Simulation summary

At the HSE06 hybrid DFT level, IrMnBi2O8 in No. 65 shows a theoretical energy band gap of 0.0 eV.
According to r2SCAN meta-GGA, Ga2Ru2CaB in No. 123 has an E_f of -0.5 eV/atom.
According to r2SCAN+U, Tutton salt Tl2Co(SeO4)2·6H2O has a principal EFG component V_zz at the Se site of -1.77 ×10²¹ V/m² and an asymmetry parameter of the electric field gradient at Se of 0.53.
At the r2SCAN meta-GGA level, Fe7ZnAl4 in P-3m1 shows a magnetic moment on the zinc atom of -0.04 μB.
At the r2SCAN meta-GGA level, Ca2Au3Sb in Pmm2 shows an Im ε_inter at ħω = 0.5 eV of 18, an Im ε_inter at ħω = 0.75 eV of 9.3, an Im ε_inter at ħω = 1 eV of 8.8, an Im ε_inter at ħω = 1.25 eV of 11, an Im ε_inter at ħω = 1.5 eV of 12 and an Im ε_inter at ħω = 2 eV of 12.
According to r2SCAN+rVV10, CdBiSe2Br in No. 62 has an elastic shear modulus of 17.4 GPa, an elastic modulus (E) of 45.8 GPa, a Poisson's coefficient ν of 0.32, a density of 6.86 g/cm3, a modulus of hydrostatic compression of 40.9 GPa and a universal elastic anisotropy index of 0.36.
According to r2SCAN+U, Co2Sr3O6 in No. 5 has a ħω_p of 1.82 eV, an rms Fermi velocity ⟨v_F²⟩^(1/2) of 4.93 ×10⁵ m/s, a figure of merit ρ_0λ of 73.7 ×10⁻¹⁶ Ω m², a lowest plasma frequency ω_p of 0.04 eV, a largest principal plasma frequency of 3.14 eV and a resistivity scaling figure of merit ρλ for the best axis of 24.6 ×10⁻¹⁶ Ω m².
At the r2SCAN meta-GGA level, La3SrO4Se3 in No. 38 shows a NN La–O separation of 2.27 Å, a NN Sr–O separation of 2.45 Å and a Se–Se nearest-neighbor distance of 2.69 Å.
At the r2SCAN meta-GGA level, Ni5BaSb3 in No. 63 shows a real permittivity ε′ at 633 nm of -5.3 and an imaginary part of the dielectric function at 633 nm of 14.
According to r2SCAN meta-GGA, Ta4Mo3Cr in P4/mmm has a magnetic moment on the chromium atom of 1.05 μB.
At the r2SCAN meta-GGA level, Pd3PtCu3 in R-3 shows a DOS at the Fermi level of 0.83 per eV per atom.
At the r2SCAN meta-GGA level, KAsF6 in R-3m shows a principal EFG component V_zz at the K site of 0.45 ×10²¹ V/m², an asymmetry parameter of the electric field gradient at K of 0.00, a magnitude of C_Q(K) of 0.656 MHz, a K NQR frequency ν_NQR (highest line) of 0.328 MHz, a principal EFG component V_zz at the As site of -0.40 ×10²¹ V/m² and an asymmetry parameter of the electric field gradient at As of 0.00.
According to r2SCAN+U, Ni2FeTi3(PO4)6 in R3 has a bulk modulus B_0 of 139 GPa.
According to r2SCAN meta-GGA, Y3Mg2Zn2 in C2/m has a bare conduction-electron plasma energy E_p of 3.07 eV, a lowest of the three principal unscreened plasma energies of 2.78 eV, a lowest bulk plasmon energy of 12.16 eV, a −ε_1/ε_2 at 633 nm of 0.07, an opaque-surface solar absorptance α_sol of 45 % and a fraction of daylight transmitted by a 10-nm-thick film of 29 %.
According to r2SCAN+rVV10 shifted to the HSE06 gap, C6H4Ag2N8 in Pna21 has a n (E ∥ a, λ = 589 nm) of 2.20, an index of refraction for b-polarized light (589 nm) of 1.72 and an index of refraction along c at a wavelength of 589 nm of 2.14.
According to r2SCAN meta-GGA, ZnAuMg2 in No. 63 has a (ρλ)_max (worst transport axis) of 22.4 ×10⁻¹⁶ Ω m².
At the r2SCAN meta-GGA level, WDyO4Cl in No. 12 shows a Dy 5d electron count per atom (filled states) of 1.2, a band center ε_5d − E_VBM of occupied Dy states of -3.27 eV, a W 5d electron count per atom (filled states) of 3.1, a band center ε_5d − E_VBM of occupied W states of -4.55 eV, an O 2p electron count per atom (filled states) of 4.8 and a band center ε_2p − E_VBM of occupied O states of -3.01 eV.
According to r2SCAN meta-GGA, Cu2LuNaP2 in No. 164 has an average net Bader charge per Na atom of 0.84 e, an average net Bader charge per Lu atom of 1.79 e, an average net Bader charge per Cu atom of -0.04 e and an average net Bader charge per P atom of -1.27 e.
According to HSE06 hybrid DFT, sodium tetrafluoroferrate(III) (NaFeF4) in No. 14 has a theoretical smallest valence-to-conduction band separation at the same k-point of 5.16 eV.
According to r2SCAN meta-GGA, AlInAuCa in No. 38 has a DOS at the Fermi level of 0.28 per eV per atom.
According to r2SCAN meta-GGA, FeTi4 in No. 139 has an average interband ε₂ between 800 and 2500 nm of 42.
At the r2SCAN meta-GGA level, lithium cesium chromate (CsLiCrO4) in No. 14 shows a NN Cr–O separation of 1.63 Å, a NN Li–O separation of 1.92 Å and a NN Cs–O separation of 3.03 Å.
According to r2SCAN+rVV10, C5H6O4S3 in No. 15 has an electron effective mass along the b axis of 1.4 mₑ and an electron effective mass along [001] of 2.7 mₑ.
According to r2SCAN+rVV10, PaCs2Br2Cl4 in No. 12 has an average Bader volume per Cs atom of 37.8 Å3, an average Bader volume per Pa atom of 19.8 Å3, an average Bader volume per Br atom of 38.4 Å3 and an average Bader volume per Cl atom of 33.0 Å3.